First-principles data

H migration by the interstitial mechanism in TiAl3 [I4/mmm] (no tunneling, in the fastest direction, within the (001) plane, under 1 bar of H2, as if the solution stayed dilute and no compound formed) was studied in r²SCAN+rVV10 + harmonic transition-state theory on rescaled r²SCAN geometries and vibrations (remark: not checked against measurements), where its log₁₀ of the permeability Φ (atoms m⁻¹ s⁻¹) at 100 °C equals 11.6, its log₁₀ of the permeability Φ (atoms m⁻¹ s⁻¹) at 400 °C equals 15.0 and its log₁₀ of the permeability Φ (atoms m⁻¹ s⁻¹) at 800 °C equals 16.6.

Interstitial C diffusion in RhAl [Pm-3m] (exposed to CH4 and H2 at 1 bar each, extrapolated from infinite dilution, ignoring compound formation) was studied in r²SCAN + harmonic transition-state theory (remark: not checked against measurements), where its log₁₀ of the permeability Φ (atoms m⁻¹ s⁻¹) at 100 °C equals -51.5, its log₁₀ of the permeability Φ (atoms m⁻¹ s⁻¹) at 400 °C equals -16.1 and its log₁₀ of the permeability Φ (atoms m⁻¹ s⁻¹) at 800 °C equals 0.5.

Within RPBE + harmonic transition-state theory on rescaled r²SCAN geometries and vibrations, interstitial Br diffusion in Mo [Im-3m] (at 1 bar Br2, assuming a dilute solution and no compound formation) (remark: not checked against measurements; the small cell strains the interstitial, raising its energy; the small cell strains the saddle, raising its energy; rough, as the barrier is comparable to kT) is found to have a log₁₀ of the permeability Φ (atoms m⁻¹ s⁻¹) at 100 °C of -99.1, a log₁₀ of the permeability Φ (atoms m⁻¹ s⁻¹) at 400 °C of -47.4 and a log₁₀ of the permeability Φ (atoms m⁻¹ s⁻¹) at 800 °C of -23.4.

Interstitial Cl diffusion in Ru [P63/mmc] (direction of maximum diffusivity, only weakly anisotropic, in 1 bar HCl + 1 bar H2, extrapolated from the dilute limit ignoring compound formation) was studied in r²SCAN+rVV10 + harmonic transition-state theory on rescaled r²SCAN geometries and vibrations (remark: not checked against measurements; the small cell strains the interstitial, raising its energy; the small cell strains the saddle, raising its energy), where its log₁₀ of the permeability Φ (atoms m⁻¹ s⁻¹) at 100 °C equals -99.6, its log₁₀ of the permeability Φ (atoms m⁻¹ s⁻¹) at 400 °C equals -47.6 and its log₁₀ of the permeability Φ (atoms m⁻¹ s⁻¹) at 800 °C equals -23.4.

Within r²SCAN + harmonic transition-state theory, interstitial P diffusion in Al3Sc [Pm-3m] (at 1 bar P2, assuming a dilute solution and no compound formation) (remark: not checked against measurements) is found to have a log₁₀ of the permeability Φ (atoms m⁻¹ s⁻¹) at 100 °C of -20.3, a log₁₀ of the permeability Φ (atoms m⁻¹ s⁻¹) at 400 °C of -3.3 and a log₁₀ of the permeability Φ (atoms m⁻¹ s⁻¹) at 800 °C of 4.6.

Interstitial Cl diffusion in Rh [Fm-3m] (at 1 bar Cl2, assuming a dilute solution and no compound formation) was studied in r²SCAN+rVV10 + harmonic transition-state theory on rescaled r²SCAN geometries and vibrations (remark: not checked against measurements; the small cell strains the interstitial, raising its energy; the small cell strains the saddle, raising its energy), where its log₁₀ of the permeability Φ (atoms m⁻¹ s⁻¹) at 100 °C equals -72.3, its log₁₀ of the permeability Φ (atoms m⁻¹ s⁻¹) at 400 °C equals -32.3 and its log₁₀ of the permeability Φ (atoms m⁻¹ s⁻¹) at 800 °C equals -13.7.